{"formula": "pristine (001) facet of monoclinic-phase HfO₂", "case": "ordered monolayer of the alcohol C4H10O (R-OH → RO* + H*, R = butyl, H* on a surface anion)", "xc": "BEEF-vdW on rev-vdW-DF2 geometries", "remark": "this kind of calculation missed its lab check", "packing density with the lowest energy per molecule (out of 2.53 and 3.79) [molecules/nm²]": 2.53}
{"formula": "bare (0001)-oriented α-Al₂O₃ substrate", "case": "ordered monolayer of the phosphonic acid C11H23O3P (R-PO(OH)2 → RPO3H* + H*, R = undec-10-enyl, H* on a surface anion)", "xc": "optB88-vdW on rev-vdW-DF2 geometries", "remark": "this kind of calculation missed its lab check; at one density or more, protons moved, so the layer isn't quite the equation's product; at one density or more, includes a rearrangement of the surface", "packing density with the lowest energy per molecule (out of 2.56, 3.41 and 5.11) [molecules/nm²]": 2.56}
{"formula": "W(110) (clean surface)", "case": "ordered monolayer of the carboxylic acid C12H24O3 (R-COOH → RCOO* + ½ H2, R = 11-hydroxyundecyl)", "xc": "BEEF-vdW on rev-vdW-DF2 geometries", "remark": "this kind of calculation missed its lab check; at one density or more, a carboxylate has bent over, and binds through its carbon too", "packing density with the lowest energy per molecule (out of 3.54, 4.04 and 4.72) [molecules/nm²]": 4.72}
{"formula": "pristine (1̄11) facet of monoclinic-phase ZrO₂", "case": "ordered monolayer of the thiol C8H18S (R-SH → RS* + H*, R = octyl, H* on a surface anion)", "xc": "BEEF-vdW on rev-vdW-DF2 geometries", "remark": "this kind of calculation missed its lab check; at one density or more, protons moved, so the layer isn't quite the equation's product", "packing density with the lowest energy per molecule (out of 2.25 and 4.51) [molecules/nm²]": 2.25}
{"formula": "Cu(100) (clean surface)", "case": "ordered monolayer of the sulfonic acid C12H26O3S (R-SO3H → RSO3* + ½ H2, R = dodecyl)", "xc": "BEEF-vdW on rev-vdW-DF2 geometries", "remark": "this kind of calculation missed its lab check", "packing density with the lowest energy per molecule (out of 3.94, 4.51 and 5.26) [molecules/nm²]": 4.51}
{"formula": "Mo(110) (clean surface)", "case": "ordered monolayer of the phosphonic acid C12H27O3P (R-PO(OH)2 → RPO3H* + ½ H2, R = dodecyl)", "xc": "BEEF-vdW on rev-vdW-DF2 geometries", "remark": "this kind of calculation missed its lab check", "packing density with the lowest energy per molecule (out of 3.58, 4.09 and 4.77) [molecules/nm²]": 4.77}
{"formula": "Au(111) (clean surface)", "case": "ordered monolayer of the phosphonic acid C12H27O3P (R-PO(OH)2 → RPO3* + H2, R = dodecyl)", "xc": "r2SCAN+rVV10 on rev-vdW-DF2 geometries", "remark": "this kind of calculation missed its lab check; without the herringbone reconstruction", "packing density with the lowest energy per molecule (out of 3.43, 3.92 and 4.58) [molecules/nm²]": 3.92}
{"formula": "bare Ru(0001)", "case": "ordered monolayer of the carboxylic acid C12H24O2 (R-COOH → RCOO* + ½ H2, R = undecyl)", "xc": "r2SCAN+rVV10 on rev-vdW-DF2 geometries", "remark": "this kind of calculation missed its lab check", "packing density with the lowest energy per molecule (out of 3.97, 4.54 and 5.29) [molecules/nm²]": 4.54}
{"formula": "pristine (001) facet of monoclinic-phase WO₃", "case": "ordered monolayer of the phosphonic acid C11H25O3P (R-PO(OH)2 → RPO3H* + H*, R = undecyl, H* on a surface anion)", "xc": "optB88-vdW on rev-vdW-DF2 geometries", "remark": "this kind of calculation missed its lab check; at one density or more, protons moved, so the layer isn't quite the equation's product", "packing density with the lowest energy per molecule (out of 1.84 and 3.69) [molecules/nm²]": 3.69}
{"formula": "α-quartz SiO₂(0001) surface with a geminal silanol density of 9.7 nm⁻²", "case": "ordered monolayer of the aminosilane C16H37NSi (O-H* + R-SiMe2(NMe2) → O-SiMe2R* + HNMe2, R = dodecyl)", "xc": "optB88-vdW on rev-vdW-DF2 geometries", "remark": "this kind of calculation missed its lab check", "packing density with the lowest energy per molecule (out of 1.95, 2.44 and 3.25) [molecules/nm²]": 1.95}
{"formula": "bare rutile SnO2(110)", "case": "ordered monolayer of the thiol C12H26S (R-SH → RS* + H*, R = dodecyl, H* on a surface anion)", "xc": "optB88-vdW on rev-vdW-DF2 geometries", "remark": "this kind of calculation missed its lab check; sensitive to the slab's thickness; at one density or more, the slab's gap closes, so charge may pass between its sides", "packing density with the lowest energy per molecule (out of 2.33, 3.11 and 4.66) [molecules/nm²]": 2.33}
{"formula": "Ta(110) (clean surface)", "case": "ordered monolayer of the phosphonic acid C10H6F17O3P (R-PO(OH)2 → RPO3H* + ½ H2, R = 1H,1H,2H,2H-perfluorodecyl)", "xc": "r2SCAN+rVV10 on rev-vdW-DF2 geometries", "remark": "this kind of calculation missed its lab check", "packing density with the lowest energy per molecule (out of 2.61, 3.26 and 3.72) [molecules/nm²]": 2.61}